DFT results

Within DFT (r2SCAN), a Li–Lu defect pair (Liᵢ–Lu_{Hf}) in monoclinic hafnium(IV) oxide [P2₁/c] (charge 0, atom: Lu with 7 O at 2.20 to 2.31 Å and 1 Li at 2.59 Å, part of the defect) is found to have a ground-state partial charge on lutetium from Bader analysis of 2.18 e.

Within r2SCAN ΔSCF on r2SCAN+rVV10 geometries, an N atom (in C6H18N3Sn; bonded to 2 C and Sn, and to Zn of the surface; one of 2 alike) of the adsorbed product of the step Sn(NMe2)4 → Sn(NMe2)3* + NMe2* on adsorbate-free wurtzite-type ZnO(101̄0) (θ = 0.75 nm⁻²) (remark: not checked against measurements; the product may have lower forms) is found to have a N 1s binding energy shift with respect to N bound to 2 C and one Sn in gas-phase TDMASn of 0.66 eV, a ΔBE_initial(N 1s) vs. N bonded to 2 C and Sn in Sn(NMe2)4(g) of 2.00 eV and a screening contribution to the N 1s binding-energy shift relative to N bonded to 2 C and Sn in tetrakis(dimethylamido)tin vapour of -1.34 eV.

Within DFT (r2SCAN), an In atom (neighbours O at 2.10, 2.13, 2.14, 2.15 and 2.25 Å; nearest metal In at 3.17 Å; 7.23 Å from the defect) at an O vacancy holding one H (charge 0; as H on metal; the missing O was bonded to 2 In and 1 Ga; nearest metals Ga at 2.0 Å, In at 2.0 Å, In at 2.1 Å, In at 3.7 Å and Ga at 3.7 Å) in amorphous indium-gallium oxide (1:1 In:Ga) (remark: not checked against measurements; a learned potential made the glass; it may ionize in a larger cell; this method's Ga and In couplings were 30 to 70% too small in two measured radicals; the isotropic part lacks core polarization; this form is never the stable one in HSE06) is found to have an isotropic part of the ¹¹⁵In hyperfine tensor of 122 MHz, a smallest-magnitude principal value of the ¹¹⁵In hyperfine tensor of 121 MHz, a ¹¹⁵In hyperfine coupling tensor principal component (intermediate in magnitude) of 121 MHz and a ¹¹⁵In hyperfine interaction along the principal axis of strongest coupling of 122 MHz.

Within rev-vdW-DF2, surface CH₃CCCCH₂ splitting into CH₃CC and CH₂C, all adsorbed, on Al/Rh-terminated RhAl(110) precovered with 4.9 AlCl per nm² (simulation cell of 1.01 nm² in the surface plane) (remark: not checked against measurements; an adsorbed state may be short-lived) is found to have a ΔE_rxn (species adsorbed separately) of 0.11 eV.